an O vacancy holding one H in amorphous In-Sn oxide (In:Sn = 1:1) by HISS (remark: a learned potential made the glass; not checked against measurements) -> standard deviation over sites of the lowest single-hop barrier (charge +1, from H on metal to a hydroxyl) 0.23 eV
substitutional Ag atom in the top layer of Mo(111) by rev-vdW-DF2 (remark: this method missed its lab check on pure metals) -> substitution energy (Ag taken from solid Ag, Mo returned to solid Mo) -0.24 eV, segregation energy (from the like site 5.2 Å deep, negative if this site is favored) -2.40 eV
amorphous In-Zn oxide (In:Zn = 5:1), O atom (bonded to 4 In; 2.67 Å from the defect) at an O vacancy (charge 0; the missing O was bonded to 3 In; nearest metals In at 2.3 Å, In at 2.3 Å, In at 2.4 Å, In at 2.8 Å and In at 3.2 Å) by r2SCAN (remark: not checked against measurements; a learned potential made the glass; with the core hole its sign may differ) -> initial-state O 1s binding-energy shift (relative to its element's mean in the defect-free film) 0.34 eV, initial-state O 1s binding-energy shift (relative to the same atom without the defect) 0.27 eV
amorphous phase of In-Ga-Zn-O with 10:1:1 cation stoichiometry, O atom (bonded to 2 In and 1 Ga at 1.86 to 2.12 Å), quenched, defect-free, sample ID 7 by LAK on r2SCAN geometries (remark: such values missed their lab check; a learned potential made the glass) -> quadrupole coupling C_Q of ¹⁷O 5.63 MHz
4H-silicon carbide in P63mc, complex formed by an O-for-C substitution and a C-site vacancy, hk configuration on C sites, total magnetic moment 1 μ_B for q = +1 and 0 μ_B for q = 0 by DD-r2SCAN (remark: from an extrapolated curve; such barriers missed their lab check, and real ones can be far lower) -> classical capture barrier from the configuration-coordinate curves (hole capture at charge 0) 2.01 eV
HfO2:Y (Pca2₁, 6.25% cation-site substitution, 1.56% of O sites vacant for charge balance), (111) film biaxially strained by -3%, one Hf30Y2O63 SQS, P reversal in 32 f.u., lowest path found, path unconstrained by HSE06 on r2SCAN+rVV10 geometries (remark: not checked against measurements; the path passes a structure below both polar states; the saddle is unconfirmed) -> switching barrier 16.4 meV per formula unit
the gas-phase ligand exchange SnCl4 + GeH4 → SnHCl3 + GeH3Cl by transition-state theory with Eckart tunneling on ωB97M-V//ωB97X-D3(BJ) (remark: not checked against measurements) -> log10 of the reaction probability per collision (100 °C, high-pressure limit) -23.8, log10 of the reaction probability per collision (200 °C, high-pressure limit) -19.4, log10 of the reaction probability per collision (300 °C, high-pressure limit) -16.6, log10 of the reaction probability per collision (400 °C, high-pressure limit) -14.6
wurtzite AlN in P63mc, Y on Al's site next to interstitial N, charge +1, spin 1, about C1 symmetry, nucleus: N with 1 N at 1.25 Å, 2 Al at 1.88 to 1.95 Å and 1 Y at 2.39 Å, part of the defect, 1.25 Å from the atom with the most spin by r2SCAN on HSE06 geometries -> quadrupole coupling eQVzz/h of ¹⁴N 1.23 MHz, net spin on the atom (in its Voronoi cell) 0.673 electrons
silicon, interstitial Cu atom, electrically neutral, paramagnetic with 1 unpaired e⁻ by HSE06 -> on-site force constant of Cu (in any direction) 3.1 eV/Å²
HfO2/SiO2 dielectric stack on the (001) surface of Si0.75Ge0.25 constrained in plane to the Si lattice constant, Ge atom (bonded to 1 B at 2.08 Å, 2 Si at 2.38 to 2.40 Å and 1 Ge at 2.43 Å; bonded to the added B; 1.7 Å into the Si0.75Ge0.25 from the Si0.75Ge0.25/SiO2 interface at the channel's lower face) at a Si dangling bond (backed by two Ge and one O) with B in place of the Si (charge 0; 0.9 Å into the Si0.75Ge0.25 from the Si0.75Ge0.25/SiO2 interface at the channel's lower face) in a stack by HSE06 ΔSCF (remark: atoms' shifts narrowly missed their lab check; one small model of the interface; the alloy is an ordered stand-in) -> core-level Ge 2p binding-energy shift (relative to the same atom without the defect) -0.04 eV
Ti3AlC(001)/a-HfO2/Ti3AlC(001) MIM structure, Ti atom (bonded to 1 H at 1.96 Å, 2 C at 2.07 Å and 2 Al at 2.86 to 2.99 Å; bonded to the added H; 2.2 Å into the electrode from the electrode's other outer plane) at interstitial H (4.0 Å into the electrode from the electrode's outer plane) in a stack by LAK ΔSCF on r2SCAN geometries (remark: atoms' shifts narrowly missed their lab check; one small model of the interface; the stack's own moments are left out) -> core-level Ti 2p3/2 binding energy (from the Fermi level, calibrated to one measured line) 454.08 eV, core-level Ti 2p binding-energy shift (relative to the mean line inside the electrode without the defect) -0.09 eV
outward hopping of atomic nitrogen at Si-terminated tetragonal WSi2(112), 9.7 N/nm² adlayer (8/cell), weakest-bound atom, 2.15–4.3 Å deep → subsurface ≤ 2.15 Å deep, most stable site of each range, rest on the surface by RPBE + harmonic transition-state theory on rescaled rev-vdW-DF2 geometries and vibrations (remark: not checked against measurements; the layer reconstructs the surface, and other reconstructions may be lower) -> log10 of the rate constant in s⁻¹ (200 °C) 5.0, log10 of the rate constant in s⁻¹ (300 °C) 6.4, log10 of the rate constant in s⁻¹ (400 °C) 7.4
gaseous SeCl(NEtMe), name: chloro(ethylmethylamido)selenium by binary-encounter-Bethe (BEB) theory on Hartree-Fock orbitals with an ωB97M-V threshold (remark: this method missed its lab check) -> peak total electron-impact ionization cross section 17.1 Å²
reaction Ni(tmeda)Cl2* → Ni(CH3N(CH2)CH2CH2N(CH3)CH3)Cl2* + H* on Al/Ni-terminated NiAl(110) precovered with 3.0 CH3CH(CH2)CH3 per nm², 1.64 nm² cell, tmeda: tetramethylethylenediamine by harmonic transition-state theory on r2SCAN+rVV10//rev-vdW-DF2 (remark: the same calculation in rev-vdW-DF2 missed its lab check on clean surfaces' barriers; the barrier may be far too high, as the path may not begin at the reactant's lowest pose; the barrier may be too low, as DFT didn't follow the whole path; may be too fast, as any rise to the separated fragments isn't counted; may be bound too weakly, as this method favours another spin) -> log10 of the forward rate constant in s⁻¹ (200 °C) -3.5, log10 of the forward rate constant in s⁻¹ (300 °C) -0.8, log10 of the forward rate constant in s⁻¹ (400 °C) 1.1, log10 of the reaction probability per collision from the gas (300 °C, if the layer doesn't block it) -10.5
reaction of HF with Ti(OH)F2–OTi(OH)3 (model compound for TiO2) that cleaves the Ti–O linkage in aqueous solution, pathway with the entering group first bound to the metal, at 1 M etchant with 3 more explicit waters by ωB97M-V/SMD//B3LYP-D4 (remark: this method missed its lab check; rough, as its top isn't a saddle; the metal has fewer neighbors than in many solids, so may react far more easily than its film; the metal may hold too few waters; ωB97M-V's barriers on metals are below measured ones; forms with a further bridge, which can be much lower, were left out) -> gas-phase electronic part of the Gibbs energy barrier at 25 °C 151.6 kJ/mol, continuum solvation part of the Gibbs energy barrier at 25 °C -97.3 kJ/mol, zero-point part of the Gibbs energy barrier at 25 °C 5.7 kJ/mol, thermal enthalpy part of the Gibbs energy barrier at 25 °C -1.3 kJ/mol, entropic (-TΔS) part of the Gibbs energy barrier at 25 °C 0.6 kJ/mol
alpha-Al2O3 in R-3c, Os on Al's site, charge +2, spin 3/2, about C3 symmetry, nucleus: Al with 6 O at 1.80 to 2.07 Å, 2.9 Å from the atom with the most spin, mean of 3 alike by HSE06 (remark: the isotropic part lacks core polarization) -> principal ²⁷Al hyperfine value (smallest in size) 4.78 MHz, principal ²⁷Al hyperfine value (middle in size) 4.94 MHz, principal ²⁷Al hyperfine value (largest in size) 7.69 MHz